formula, space group, method, result
Y7Ir3, P63mc, r²SCAN, imaginary dielectric function ε2 (interband only) at 0.5 eV 87; imaginary dielectric function ε2 (interband only) at 0.75 eV 53; imaginary dielectric function ε2 (interband only) at 1 eV 35; imaginary dielectric function ε2 (interband only) at 1.25 eV 30; imaginary dielectric function ε2 (interband only) at 1.5 eV 22; imaginary dielectric function ε2 (interband only) at 2 eV 16
triclinic C30H30HgN4, P-1, HSE06, computed band-gap energy 2.47 eV